First-principles data

| compound | space group | case | functional | remark | result |
|---|---|---|---|---|---|
| tetragonal ordered Cd$_{0.5}$Zn$_{0.5}$S | #115 | nitrogen dopant on a sulfur site (N$_{\mathrm{S}}$) | r2SCAN, against HSE06's band edges | - | donor energy level below the bottom of the conduction band 2.36 eV; acceptor ionization energy 0.70 eV; deepest defect level measured from the nearest band edge 0.70 eV |
| orthorhombic Y$_{2}$Ti$_{3}$O$_{9}$ | #62 | scandium dopant on a titanium site (Sc$_{\mathrm{Ti}}$) | r2SCAN, against HSE06's band edges | - | donor energy level below the bottom of the conduction band 3.09 eV; acceptor ionization energy 0.79 eV; deepest defect level measured from the nearest band edge 0.79 eV |
| monoclinic LaNb$_{7}$O$_{12}$ | #14 | hydrogen in an interstitial position (H$_{\mathrm{i}}$) | a hydrogen-like model (on r2SCAN's band mass) | a hydrogen-like estimate | donor energy level below the bottom of the conduction band 0.04 eV; deepest defect level measured from the nearest band edge 0.04 eV |
| orthorhombic ordered Sn$_{0.75}$Ge$_{0.25}$O$_{2}$ | #71 | selenium in an interstitial position (Se$_{\mathrm{i}}$) | a hydrogen-like model (on r2SCAN's band mass) | a hydrogen-like estimate | donor energy level below the bottom of the conduction band 0.02 eV |
| orthorhombic ordered In$_{0.5}$Al$_{0.5}$N | #26 | sulfur in an interstitial position (S$_{\mathrm{i}}$) | r2SCAN, against HSE06's band edges | - | donor energy level below the bottom of the conduction band 1.31 eV; deepest defect level measured from the nearest band edge 1.19 eV |
| antifluorite Mg$_{2}$C | - | arsenic in an interstitial position (As$_{\mathrm{i}}$) | r2SCAN, against HSE06's band edges | - | donor energy level below the bottom of the conduction band 0.17 eV; deepest defect level measured from the nearest band edge 0.40 eV |
| rhombohedral Y$_{3}$InO$_{6}$ | #148 | cobalt in an interstitial position (Co$_{\mathrm{i}}$) | r2SCAN, against HSE06's band edges | - | donor energy level below the bottom of the conduction band 1.08 eV; acceptor ionization energy 4.31 eV; deepest defect level measured from the nearest band edge 2.59 eV |
| monoclinic Sc$_{2}$Ti$_{2}$O$_{7}$ | #12 | strontium dopant on a scandium site (Sr$_{\mathrm{Sc}}$) | r2SCAN, against HSE06's band edges | - | donor energy level below the bottom of the conduction band 4.30 eV; acceptor ionization energy 1.32 eV; deepest defect level measured from the nearest band edge 1.32 eV |
| orthorhombic InS | #58 | manganese dopant on an indium site (Mn$_{\mathrm{In}}$) | r2SCAN, against HSE06's band edges | - | donor energy level below the bottom of the conduction band 1.83 eV; acceptor ionization energy 0.83 eV; deepest defect level measured from the nearest band edge 0.83 eV |
| monoclinic Ca$_{6}$Si$_{2}$O | #14 | fluorine in an interstitial position (F$_{\mathrm{i}}$) | a hydrogen-like model (on r2SCAN's band mass) | a hydrogen-like estimate | donor energy level below the bottom of the conduction band 0.01 eV; deepest defect level measured from the nearest band edge 0.01 eV |
| Gd2S3-type Y$_{2}$O$_{3}$ | - | phosphorus in an interstitial position (P$_{\mathrm{i}}$) | r2SCAN, against HSE06's band edges | - | donor energy level below the bottom of the conduction band 1.18 eV; acceptor ionization energy 3.10 eV; deepest defect level measured from the nearest band edge 1.30 eV |
| trigonal Sr$_{2}$Bi$_{2}$Se$_{5}$ | #164 | lithium in an interstitial position (Li$_{\mathrm{i}}$) | a hydrogen-like model (on r2SCAN+rVV10's band mass) | a hydrogen-like estimate | donor energy level below the bottom of the conduction band 0.01 eV; deepest defect level measured from the nearest band edge 0.01 eV |
| cubic Zn$_{3}$BeSe$_{4}$ | #215 | molybdenum dopant on a zinc site (Mo$_{\mathrm{Zn}}$) | r2SCAN, against HSE06's band edges | - | donor energy level below the bottom of the conduction band 0.93 eV; acceptor ionization energy 2.06 eV; deepest defect level measured from the nearest band edge 0.93 eV |
| hexagonal Al$_{5}$C$_{3}$N | #194 | bromine in an interstitial position (Br$_{\mathrm{i}}$) | r2SCAN, against HSE06's band edges | - | donor energy level below the bottom of the conduction band 0.74 eV; deepest defect level measured from the nearest band edge 0.74 eV |
| monoclinic YWN$_{3}$ | #15 | arsenic dopant on a tungsten site (As$_{\mathrm{W}}$) | r2SCAN, against HSE06's band edges | - | donor energy level below the bottom of the conduction band 2.10 eV; acceptor ionization energy 1.28 eV; deepest defect level measured from the nearest band edge 1.28 eV |
| orthorhombic BaSiO$_{3}$ | #19 | nitrogen dopant on an oxygen site (N$_{\mathrm{O}}$) | r2SCAN, against HSE06's band edges | - | donor energy level below the bottom of the conduction band 5.60 eV; energy depth of the deepest N-related level 2.35 eV; acceptor ionization energy 2.35 eV |
| monoclinic Ba$_{2}$Cu$_{2}$S$_{3}$ | #12 | carbon in an interstitial position (C$_{\mathrm{i}}$) | r2SCAN+rVV10, against HSE06's band edges | - | donor energy level below the bottom of the conduction band 0.91 eV; acceptor ionization energy 0.63 eV; deepest defect level measured from the nearest band edge 0.63 eV |
| tetragonal MgIn$_{2}$SnAs$_{4}$ | #121 | cobalt dopant on a tin site (Co$_{\mathrm{Sn}}$) | r2SCAN+rVV10, against HSE06's band edges | - | donor energy level below the bottom of the conduction band 0.79 eV; acceptor ionization energy 0.36 eV; deepest defect level measured from the nearest band edge 0.36 eV; photon energy ħω_max at the maximum of the defect emission band 0.42 eV; classical carrier capture barrier ΔE$_{b}$ 0.33 eV |
| YAl7N8 | Cm | C on N's site | r2SCAN, against HSE06's band edges | - | donor energy level below the bottom of the conduction band 3.01 eV; acceptor ionization energy 2.60 eV; deepest defect level measured from the nearest band edge 1.92 eV; photon energy ħω_max at the maximum of the defect emission band 1.84 eV; classical carrier capture barrier ΔE$_{b}$ 1.11 eV |
| weberite-type La$_{3}$TaO$_{7}$ | - | sodium dopant on a lanthanum site (Na$_{\mathrm{La}}$) | r2SCAN, against HSE06's band edges | - | donor energy level below the bottom of the conduction band 3.92 eV; acceptor ionization energy 1.08 eV; deepest defect level measured from the nearest band edge 1.08 eV |
| Cu2ZnSiSe2S2 | C2 | Pd on Cu's site | r2SCAN, against HSE06's band edges | - | donor energy level below the bottom of the conduction band 1.54 eV; acceptor ionization energy 1.30 eV; deepest defect level measured from the nearest band edge 0.75 eV; photon energy ħω_max at the maximum of the defect emission band 1.11 eV; classical carrier capture barrier ΔE$_{b}$ 1.55 eV |
| tetragonal ordered Cd$_{0.75}$Zn$_{0.25}$Te | #121 | silver in an interstitial position (Ag$_{\mathrm{i}}$) | a hydrogen-like model (on r2SCAN's band mass) | a hydrogen-like estimate | donor energy level below the bottom of the conduction band 0.01 eV; deepest defect level measured from the nearest band edge 0.01 eV |
| tetragonal Ag$_{2}$CdSiS$_{4}$ | #121 | cobalt dopant on a silver site (Co$_{\mathrm{Ag}}$) | r2SCAN, against HSE06's band edges | - | donor energy level below the bottom of the conduction band 0.77 eV; deepest defect level measured from the nearest band edge 0.77 eV; photon energy ħω_max at the maximum of the defect emission band 1.09 eV; classical carrier capture barrier ΔE$_{b}$ 1.25 eV |
| cubic ordered Mg$_{0.75}$Cd$_{0.25}$Se | #215 | phosphorus dopant on a selenium site (P$_{\mathrm{Se}}$) | r2SCAN+rVV10, against HSE06's band edges | - | donor energy level below the bottom of the conduction band 2.49 eV; acceptor ionization energy 1.16 eV; deepest defect level measured from the nearest band edge 1.16 eV |
| C | Fd-3m | Cd on C's site | r2SCAN, against HSE06's band edges | - | donor energy level below the bottom of the conduction band 3.51 eV; acceptor ionization energy 2.71 eV; deepest defect level measured from the nearest band edge 2.60 eV |
| monoclinic Ag$_{2}$CdGeTe$_{3}$Se | #8 | sodium in an interstitial position (Na$_{\mathrm{i}}$) | a hydrogen-like model (on r2SCAN+rVV10's band mass) | a hydrogen-like estimate | donor energy level below the bottom of the conduction band 0.01 eV; deepest defect level measured from the nearest band edge 0.01 eV |
| tetragonal AgCuHgSiSe$_{4}$ | #82 | bromine in an interstitial position (Br$_{\mathrm{i}}$) | a hydrogen-like model (on r2SCAN's band mass) | a hydrogen-like estimate | donor energy level below the bottom of the conduction band 0.01 eV; deepest defect level measured from the nearest band edge 0.01 eV |
| monoclinic HgZn$_{2}$Se$_{3}$ | #9 | tin dopant on a selenium site (Sn$_{\mathrm{Se}}$) | r2SCAN+rVV10, against HSE06's band edges | - | donor energy level below the bottom of the conduction band 0.19 eV; acceptor ionization energy 1.25 eV; deepest defect level measured from the nearest band edge 0.19 eV |
| tetragonal Ag$_{2}$CuPS$_{4}$ | #82 | sodium in an interstitial position (Na$_{\mathrm{i}}$) | r2SCAN, against HSE06's band edges | - | donor energy level below the bottom of the conduction band 0.46 eV; acceptor ionization energy 1.87 eV; deepest defect level measured from the nearest band edge 0.46 eV |
| CaSiP2 | P41212 | Co on Si's site | r2SCAN, against HSE06's band edges | - | donor energy level below the bottom of the conduction band 1.19 eV; acceptor ionization energy 0.90 eV; deepest defect level measured from the nearest band edge 0.82 eV |
| PbS2 | I4/mcm | interstitial H | a hydrogen-like model (on r2SCAN's band mass) | a hydrogen-like estimate | donor energy level below the bottom of the conduction band 0.00 eV; deepest defect level measured from the nearest band edge 0.00 eV |
| trigonal Ga$_{2}$Al$_{4}$O$_{9}$ | #165 | nitrogen in an interstitial position (N$_{\mathrm{i}}$) | r2SCAN, against HSE06's band edges | - | donor energy level below the bottom of the conduction band 4.40 eV; acceptor ionization energy 3.71 eV; deepest defect level measured from the nearest band edge 2.91 eV |